Calculated properties

Task: estimate the HSE06 ΔSCF result for an O atom (bonded to 3 Hf at 2.06 to 2.22 Å; 1.7 Å from the defect's centre; 2.6 Å into the amorphous HfO2 from the interface) at an O vacancy (charge +2; 4.1 Å into the amorphous HfO2 from the interface) in a stack of a-HfO₂/a-Al₂O₃ stack (remark: atoms' shifts narrowly missed their lab check; one small model of the interface).
Answer: O 1s core-level shift with respect to the mean binding energy in the interior of a-HfO₂ without the defect 0.92 eV

Q: What does LAK ΔSCF on r²SCAN geometries give for an O atom (bonded to 3 Hf at 2.07 to 2.27 Å; 2.3 Å from the defect's centre; 4.7 Å into the monoclinic HfO2(010) from the electrode's outer plane) at an O vacancy (4.3 Å into the monoclinic HfO2(010) from the electrode's outer plane) in a stack of monoclinic HfO2(010) between TiN(001) electrodes with 3.7 more O per nm² (remark: atoms' shifts narrowly missed their lab check; one small model of the interface; includes a wider rearrangement of the stack; the shift's zero is unsure by a few tenths of an eV)?
A: The O 1s XPS chemical shift relative to the average binding energy 3–5.5 Å from the metal electrode in defect-free monoclinic HfO₂(010) is 0.01 eV.

Task: estimate the HSE06 ΔSCF on r²SCAN geometries result for C on Si's site next to Sn on Si's site in α-quartz SiO2 in P3221 (charge 0, atom: O with 1 C at 1.39 Å and 1 Sn at 1.95 Å, 1.4 Å from the defect) (remark: such values missed their lab check).
Answer: binding-energy shift of the O 1s photoemission peak from its position in the defect-free material 0.04 eV

Q: What does r²SCAN ΔSCF on HSE06 geometries give for an O atom (bonded to 3 Si at 1.77 to 1.81 Å; 1.8 Å from the defect's centre; 3.7 Å into the amorphous SiO2 from the interface) at a Si dangling bond (backed by three O) (charge +1; 4.0 Å into the amorphous SiO2 from the interface) in a stack of SiO₂/Si(110) stack (remark: atoms' shifts narrowly missed their lab check; one small model of the interface; atoms move off their sites)?
A: The defect-induced shift in the O 1s binding energy of the same atom is 2.78 eV.

Task: estimate the r²SCAN ΔSCF result for an O atom (neighbours In at 2.02 Å (which has 5 O), In at 2.06 Å (5 O), In at 2.32 Å (6 O)) in amorphous InGaZnO_x (In/Ga/Zn molar ratio 2/2/1) (sample 3, generated by quenching, no defect introduced) (remark: not checked against measurements; a learned potential made the glass).
Answer: O 1s core-level binding energy shift relative to the O average in the defect-free film -0.15 eV

Task: estimate the LAK ΔSCF on r²SCAN geometries result for an O atom (neighbours Zn at 1.94 Å (which has 4 O), In at 2.05 Å (5 O), In at 2.16 Å (5 O)) in amorphous InGaZnO_x (In/Ga/Zn molar ratio 4/2/3) (sample 1, generated by quenching, no defect introduced) (remark: not checked against measurements; a learned potential made the glass).
Answer: O 1s core-level binding energy shift relative to the O average in the defect-free film 0.00 eV

Q: What does HSE06 ΔSCF on r²SCAN geometries give for an O atom (neighbours Ga at 1.90 Å (which has 4 O), Ga at 1.93 Å (4 O), Ga at 1.98 Å (4 O); 3.88 Å from the defect) at an O vacancy (charge +2; the missing O was bonded to 3 Ga; nearest metals Ga at 2.0 Å, Ga at 2.1 Å, Ga at 2.5 Å, In at 3.0 Å and Ga at 3.3 Å) in amorphous ternary oxide containing indium and gallium in a mole ratio of 1 to 5 (remark: not checked against measurements; a learned potential made the glass; without the cell's charged background, about 0.2 eV higher per unit of positive charge)?
A: The O 1s core-level binding energy shift relative to the O average in the defect-free film is 0.70 eV.

Task: estimate the r²SCAN ΔSCF result for an O atom (neighbours Ga at 1.83 Å (which has 4 O), Zn at 1.86 Å (3 O), Ga at 1.92 Å (3 O); 2.27 Å from the defect) at an O vacancy (charge 0; the missing O was bonded to 1 In, 1 Ga and 1 Zn; nearest metals Ga at 1.5 Å, In at 1.9 Å, Zn at 2.2 Å, Ga at 3.3 Å and Ga at 3.4 Å) in a-InGaZnO₄ at a low density of 4.75 g/cm³ (remark: not checked against measurements; a learned potential made the glass).
Answer: O 1s core-level binding energy shift relative to the O average in the defect-free film 0.20 eV

Q: What does HSE06 ΔSCF on r²SCAN geometries give for strontium at the hafnium position (SrHf) in monoclinic hafnium oxide in P2₁/c (charge -2, atom: O with 2 Hf at 1.95 to 2.04 Å and 1 Sr at 2.29 Å, 2.3 Å from the defect) (remark: such values missed their lab check)?
A: The oxygen 1s core-electron binding energy minus its value at the same site in the defect-free lattice is -1.10 eV and the O 1s core-level binding energy shift relative to the average over O sites in the perfect crystal is -1.36 eV.

Q: What does r²SCAN ΔSCF on HSE06 geometries give for an O atom (bonded to 2 Si at 1.64 Å with an angle of 164°; 2.4 Å into the amorphous SiO2 from the Si0.75Ge0.25/SiO2 interface at the channel's upper face) in a stack of HfO2/SiO2 on Si0.75Ge0.25(001) strained to Si (remark: atoms' shifts narrowly missed their lab check; one small model of the interface; the alloy is an ordered stand-in)?
A: The ΔBE(O 1s) vs. the interior mean of the a-SiO₂ on the channel's top surface is 0.12 eV.

Q: What does RPBE ΔSCF on r²SCAN+rVV10 geometries give for an O atom (bonded to N) of intact adsorbed N2O on clean Rh(111) (coverage 1.01 × 10¹⁴ cm⁻²) (remark: not checked against measurements; at best metastable, as a reacted form is lower)?
A: The ΔEB(O 1s) relative to N-bonded O in N₂O gas with the surface's pre-adsorption work function added is -6.03 eV.

Q: What does PBEsol ΔSCF on HSE06 geometries give for an O atom (bonded to 3 Al at 1.73 to 1.91 Å; 2.2 Å from the defect's centre; 5.2 Å into the amorphous Al2O3 from the interface) at an O vacancy (charge 0; 4.4 Å into the amorphous Al2O3 from the interface) in a stack of a-Al₂O₃/a-SiO₂ stack (remark: atoms' shifts narrowly missed their lab check; one small model of the interface; includes a wider rearrangement of the stack; atoms move off their sites)?
A: The O 1s core-level shift with respect to the mean binding energy in the interior of a-Al₂O₃ without the defect is -0.70 eV, the O 1s core-level shift in the initial-state approximation, relative to the average for atoms inside the amorphous Al₂O₃ in the absence of the defect is -0.44 eV and the final-state contribution to the O 1s core-level shift relative to the mean line inside defect-free amorphous Al₂O₃ is -0.26 eV.

Task: estimate the PBEsol ΔSCF on HSE06 geometries result for an O atom (bonded to 2 Si at 1.61 Å with an angle of 164°; 5.8 Å into the amorphous SiO2 from the interface) in a stack of relaxed Si₀.₇₅Ge₀.₂₅(001) capped with SiO₂ (remark: atoms' shifts narrowly missed their lab check; one small model of the interface; the alloy is an ordered stand-in).
Answer: O 1s core-electron binding energy shift (ΔCEBE), with the a-SiO₂ interior average set to zero -0.07 eV, initial-state ΔBE(O 1s) vs. mean line in the a-SiO₂ interior -0.02 eV and O 1s final-state shift vs. the mean BE inside the a-SiO₂ layer -0.05 eV

Task: estimate the HSE06 ΔSCF result for an O atom (bonded to 1 Si at 1.60 Å and 1 In at 2.07 Å with an angle of 131°; 5.4 Å from the defect's centre; 0.1 Å into the amorphous InGaZnO4 from the interface) at an O vacancy with added N (charge -1; 0.9 Å into the amorphous InGaZnO4 from the interface) in a stack of amorphous SiO2 on amorphous InGaZnO4 (remark: atoms' shifts narrowly missed their lab check; one small model of the interface).
Answer: O 1s core-level shift with respect to the mean binding energy in the interior of a-InGaZnO₄ without the defect -0.18 eV

Task: estimate the PBEsol ΔSCF on HSE06 geometries result for an O atom (bonded to 3 Hf at 2.02 to 2.18 Å; 2.5 Å from the defect's centre; 3.2 Å into the monoclinic HfO2 from the interface) at an O vacancy (charge 0; 1.8 Å into the monoclinic HfO2 from the interface) in a stack of monoclinic HfO2(001) on amorphous SiO2 (remark: atoms' shifts narrowly missed their lab check; one small model of the interface).
Answer: defect-induced shift in the O 1s binding energy of the same atom 0.10 eV, initial-state part of the defect-induced O 1s BE shift (same atom, with vs. without the defect) 0.17 eV and final-state (screening) contribution to the O 1s binding energy shift relative to the same atom in the defect-free structure -0.07 eV

Task: estimate the LAK ΔSCF on r²SCAN geometries result for an O atom (neighbours Zn at 2.01 Å (which has 4 O), Zn at 2.02 Å (4 O), In at 2.07 Å (4 O), Zn at 2.13 Å (5 O); 2.55 Å from the defect) at an O vacancy (charge 0; the missing O was bonded to 3 In and 2 Zn; nearest metals In at 1.5 Å, Zn at 2.2 Å, Zn at 2.3 Å, In at 2.6 Å and In at 2.6 Å) in amorphous ternary oxide containing indium and zinc in a mole ratio of 1 to 5 (remark: not checked against measurements; a learned potential made the glass).
Answer: O 1s core-level binding energy shift relative to the O average in the defect-free film 0.30 eV

Task: estimate the HSE06 ΔSCF on r²SCAN geometries result for Sr on Hf's site in HfZrO4 in Pc (polar orthorhombic phase, Hf and Zr in alternate (001) planes, charge -2, atom: O with 1 Zr at 1.99 Å, 1 Hf at 2.01 Å and 1 Sr at 2.26 Å, 2.3 Å from the defect) (remark: such values missed their lab check).
Answer: oxygen 1s core-electron binding energy minus its value at the same site in the defect-free lattice -0.81 eV and O 1s core-level binding energy shift relative to the average over O sites in the perfect crystal -1.05 eV

Task: estimate the r²SCAN ΔSCF on HSE06 geometries result for an O atom (bonded to 2 Si at 1.61 to 1.63 Å with an angle of 131°; 1.1 Å into the amorphous SiO2 from the interface) in a stack of SiO₂/Ge(001) stack (remark: atoms' shifts narrowly missed their lab check; one small model of the interface).
Answer: O 1s core-electron binding energy shift (ΔCEBE), with the a-SiO₂ interior average set to zero -0.56 eV

Task: estimate the LAK ΔSCF on r²SCAN geometries result for the O atom (of those within 4 Å) whose 1s level changes most at an O vacancy (charge +2) in amorphous ternary oxide containing indium and zinc in a mole ratio of 1 to 1 (remark: not checked against measurements; a learned potential made the glass; without the cell's charged background, about 0.2 eV higher per unit of positive charge; some sites aren't minima in HSE06; some sites include a lasting rearrangement of the glass).
Answer: mean O 1s binding energy of 16 sites minus that of all O atoms in the defect-free film 0.29 eV, O 1s chemical shift with respect to the average O 1s binding energy in the defect-free film, lowest of 16 sites -0.65 eV, highest of 16 site-resolved oxygen 1s binding-energy shifts, with the oxygen mean in the defect-free film taken as zero 1.25 eV, mean O 1s binding-energy shift of the 6 sites coordinated by 2 In and 2 Zn, referenced to the mean for O in the defect-free film 0.36 eV and mean O 1s binding-energy shift of the 4 sites coordinated by 3 In and 1 Zn, referenced to the mean for O in the defect-free film 0.37 eV

Task: estimate the HSE06 ΔSCF on r²SCAN geometries result for an O atom (neighbours Ga at 1.87 Å (which has 4 O), Zn at 1.93 Å (4 O), Zn at 2.00 Å (5 O), Zn at 2.01 Å (4 O)) in amorphous ternary oxide containing gallium and zinc in a mole ratio of 1 to 2 (sample 2, generated by quenching, no defect introduced) (remark: not checked against measurements; a learned potential made the glass).
Answer: O 1s core-level binding energy shift relative to the O average in the defect-free film -0.03 eV

Task: estimate the LAK ΔSCF on r²SCAN geometries result for an O atom (of a hydroxyl; neighbours Ga at 1.87 Å (which has 4 O), Ga at 2.06 Å (5 O); H at 0.972 Å; 0.97 Å from the defect) at interstitial H (charge +1; as a hydroxyl; nearest metals Ga at 2.4 Å, Ga at 2.4 Å, Ga at 2.9 Å, Ga at 3.1 Å and Ga at 3.7 Å) in amorphous ternary oxide containing gallium and zinc in a mole ratio of 1 to 1 (remark: a learned potential made the glass; without the cell's charged background, about 0.2 eV higher per unit of positive charge).
Answer: O 1s core-level binding energy shift relative to the O average in the defect-free film 1.87 eV

Task: estimate the r²SCAN ΔSCF on r²SCAN+rVV10 geometries result for an O atom (in C5H9O2; bonded to H and C; donating an H bond to O) of reacted acetylacetone (enol) (turned into C5H9O2 (with H from the slab, on Si)) on H/Si(100)-(2×1) (1 ML, one H per dimer atom) (coverage 0.85 × 10¹⁴ cm⁻²) (remark: not checked against measurements; other products may be lower).
Answer: core-level O 1s binding-energy shift (relative to O bonded to H and C in gaseous Hacac) -1.33 eV, initial-state part of the O 1s shift (relative to O bonded to H and C in gaseous Hacac) -0.26 eV and final-state (screening) part of the O 1s shift (relative to O bonded to H and C in gaseous Hacac) -1.07 eV

Task: estimate the HSE06 ΔSCF on r²SCAN geometries result for an O atom (of a hydroxyl; neighbours In at 2.23 Å (which has 6 O), In at 2.28 Å (6 O), In at 2.38 Å (6 O), In at 2.58 Å (6 O); H at 0.970 Å; 0.97 Å from the defect) at interstitial H (charge +1; as a hydroxyl; nearest metals In at 2.5 Å, In at 2.5 Å, In at 2.6 Å, In at 2.7 Å and In at 2.8 Å) in In₂O₃ in the amorphous phase (remark: a learned potential made the glass; without the cell's charged background, about 0.2 eV higher per unit of positive charge).
Answer: O 1s core-level binding energy shift relative to the O average in the defect-free film 1.53 eV

Q: What does HSE06 ΔSCF on r²SCAN geometries give for carbon at the lanthanum position (CLa) in A-lanthanum oxide (charge +1, on the O site with 4 La at 2.37 to 2.45 Å, atom: O with 1 C at 1.31 Å and 3 La at 2.68 to 2.98 Å, 1.3 Å from the defect) (remark: such values missed their lab check)?
A: The oxygen 1s core-electron binding energy minus its value at the same site in the defect-free lattice is 2.53 eV and the O 1s core-level binding energy shift relative to the average over O sites in the perfect crystal is 2.66 eV.

Q: What does HSE06 ΔSCF give for an O atom (bonded to 2 Hf at 2.13 to 2.20 Å and 2 Zr at 2.13 to 2.27 Å; 5.3 Å into the orthorhombic Hf0.5Zr0.5O2 from the interface) in a stack of orthorhombic Hf0.5Zr0.5O2(100) on amorphous SiO2 (remark: atoms' shifts narrowly missed their lab check; one small model of the interface; the alloy is an ordered stand-in)?
A: The O 1s core-level shift relative to the mean binding energy inside orthorhombic Hf₀.₅Zr₀.₅O₂ is 0.29 eV.

Task: estimate the r²SCAN ΔSCF result for tin at the yttrium position (SnY) in bixbyite yttrium oxide (charge +1, on the Y site with 6 O at 2.28 Å, atom: O with 1 Sn at 2.12 Å and 3 Y at 2.30 to 2.38 Å, 2.1 Å from the defect) (remark: such values missed their lab check).
Answer: binding-energy shift of the O 1s photoemission peak from its position in the defect-free material 0.60 eV, initial-state component of the oxygen 1s XPS chemical shift, referenced to the defect-free host 0.67 eV and final-state contribution to the O 1s core-level shift relative to the perfect crystal -0.07 eV

Q: What does PBEsol ΔSCF on HSE06 geometries give for an O atom (bonded to 2 Ga at 1.94 to 2.15 Å, 1 Zn at 1.98 Å and 1 In at 2.21 Å; 2.3 Å from the defect's centre; 4.7 Å into the amorphous InGa3Zn2O8 from the interface) at an O vacancy (charge +2; 4.1 Å into the amorphous InGa3Zn2O8 from the interface) in a stack of a-HfO₂/a-InGa₃Zn₂O₈ stack (remark: atoms' shifts narrowly missed their lab check; one small model of the interface; includes a wider rearrangement of the stack; atoms move off their sites)?
A: The defect-induced shift in the O 1s binding energy of the same atom is 0.92 eV, the initial-state part of the defect-induced O 1s BE shift (same atom, with vs. without the defect) is 1.09 eV and the final-state (screening) contribution to the O 1s binding energy shift relative to the same atom in the defect-free structure is -0.17 eV.

Q: What does HSE06 ΔSCF on r²SCAN geometries give for an O atom (neighbours Ga at 1.81 Å (which has 4 O), Ga at 1.87 Å (4 O), Zn at 1.95 Å (4 O)) in amorphous InGaZnO_x (In/Ga/Zn molar ratio 4/1/1) (sample 2, generated by quenching, no defect introduced) (remark: not checked against measurements; a learned potential made the glass)?
A: The O 1s core-level binding energy shift relative to the O average in the defect-free film is 0.65 eV.

Q: What does HSE06 ΔSCF on r²SCAN geometries give for an O atom (of a hydroxyl; neighbours Ga at 1.84 Å (which has 4 O), In at 2.21 Å (6 O); H at 0.966 Å; 0.97 Å from the defect) at interstitial H (charge -1; as a hydroxyl; nearest metals Ga at 2.3 Å, In at 2.7 Å, In at 2.7 Å, Zn at 3.1 Å and In at 3.2 Å) in amorphous InGaZnO_x (In/Ga/Zn molar ratio 3/1/2) (remark: a learned potential made the glass; metals trap two of the electrons, and in HSE06 such forms are almost never as stable as charge +1; includes a lasting rearrangement of the glass; without the cell's charged background, about 0.2 eV higher per unit of positive charge)?
A: The O 1s core-level binding energy shift relative to the O average in the defect-free film is 1.28 eV.

Task: estimate the LAK ΔSCF on r²SCAN geometries result for an O atom (neighbours Ga at 1.86 Å (which has 5 O), Ga at 1.89 Å (4 O), Ga at 1.91 Å (5 O); 2.31 Å from the defect) at an O vacancy (charge +2; the missing O was bonded to 4 Ga; nearest metals Ga at 1.9 Å, Ga at 2.1 Å, Ga at 2.4 Å, Ga at 2.6 Å and Ga at 3.1 Å) in Ga₂O₃ in the amorphous phase (remark: not checked against measurements; a learned potential made the glass; without the cell's charged background, about 0.2 eV higher per unit of positive charge).
Answer: O 1s core-level binding energy shift relative to the O average in the defect-free film 0.40 eV

Q: What does PBEsol ΔSCF on r²SCAN+rVV10 geometries give for an O atom (bonded to S) of intact adsorbed MeSO3H on bare Cu(111) (coverage 1.14 per nm²) (remark: not checked against measurements)?
A: The core-level O 1s binding-energy shift (relative to O bonded to S in gaseous MeSO3H, after adding the adsorbate-free surface's work function) is -1.44 eV.

Q: What does HSE06 ΔSCF give for an O atom (bonded to 3 Al at 1.77 to 1.89 Å; 4.1 Å into the amorphous Al2O3 from the interface) in a stack of a-Al₂O₃/a-Si₃N₄ stack (remark: atoms' shifts narrowly missed their lab check; one small model of the interface)?
A: The O 1s core-electron binding energy shift (ΔCEBE), with the a-Al₂O₃ interior average set to zero is 0.08 eV.